layer of (100)-oriented o-Hf0.5Zr0.5O2 with an amorphous SiO2 underlayer, O vacancy (charge 0; 5.9 Å into the orthorhombic Hf0.5Zr0.5O2 from the interface; nearest its centre are Zr at 2.0 Å, Zr at 2.1 Å and Hf at 2.1 Å) in a stack by PBEsol on HSE06 geometries (remark: atoms' shifts narrowly missed their lab check; one small model of the interface; the alloy is an ordered stand-in) => defect-induced initial-state Zr 3d CLS of a single atom at 2.0 Å from the centre of the defect 0.07 eV, defect-induced initial-state Zr 3d CLS of a single atom at 2.1 Å from the centre of the defect -0.25 eV, defect-induced initial-state Hf 4f CLS of a single atom at 2.1 Å from the centre of the defect -0.10 eV, defect-induced initial-state O 1s CLS of a single atom at 2.4 Å from the centre of the defect 0.14 eV, defect-induced initial-state O 1s CLS of a single atom at 2.6 Å from the centre of the defect 0.15 eV, defect-induced initial-state O 1s CLS of a single atom at 2.7 Å from the centre of the defect 0.16 eV
ZrO2/SiO2 gate stack on Si(001), interstitial H (charge -1; 2.7 Å into the amorphous SiO2 from the SiO2/ZrO2 interface nearest the channel's upper face; nearest its centre are H at 0.0 Å, Zr at 1.8 Å and O at 2.7 Å) in a stack by PBEsol on HSE06 geometries (remark: atoms' shifts narrowly missed their lab check; one small model of the interface) => defect-induced initial-state Zr 3d CLS of a single atom at 1.8 Å from the centre of the defect -0.86 eV, initial-state O 1s BE shift due to the defect for the atom with the lower of 2 distinct values 2.7 Å from its center -0.61 eV, initial-state contribution to the defect-induced O 1s binding-energy shift ΔEB of an individual atom 2.7 Å from the defect center (algebraically higher of 2 distinct shifts at that distance) -0.30 eV, defect-induced initial-state O 1s CLS of a single atom at 2.8 Å from the centre of the defect -0.29 eV, defect-induced initial-state O 1s CLS of a single atom at 3.1 Å from the centre of the defect 0.10 eV, defect-induced initial-state Si 2p CLS of a single atom at 3.4 Å from the centre of the defect -0.29 eV